Simulation summary

Within transition-state theory on optB88-vdW//r2SCAN+rVV10, the reaction [O]* + MoF6 → F* + [O]MoF5* at a full inhibitor layer of acetic acid (bound by AcOH → C2H3O* + O* + ½ H2; 3.9 per nm²) on clean Mo(110) surface (1.54 nm² surface unit cell, gas-phase pressure of 10 Pa) (remark: not checked against measurements; the adsorbed precursor is ionized, so this holds only at about one per cell; with estimated vibrations) is found to have a log10 of the forward rate per site in s⁻¹, ignoring the reverse reaction (400 °C) of 4.1.

The reaction Ru(EtCp)2 → C14H17Ru* + H* (by C-H scission; Ru(EtCp)2 = bis(ethylcyclopentadienyl)ruthenium) at a full inhibitor layer of 3-hexyne (bound by hexyne + H* → C6H11*; 2.7 per nm²) on a-MoO3 with 4.1 OH/nm² (Mo native oxide model) (1.46 nm² surface unit cell, gas-phase pressure of 10 Pa) was studied in transition-state theory on rev-vdW-DF2//r2SCAN+rVV10 (remark: not checked against measurements; a higher saddle may lie on the way; its electronic state is in doubt; no saddle was found; one patch of a glass that a learned potential made; the products lie above the transition state; with estimated vibrations), where its log10 of the forward rate per site in s⁻¹, ignoring the reverse reaction (250 °C) equals -2.2.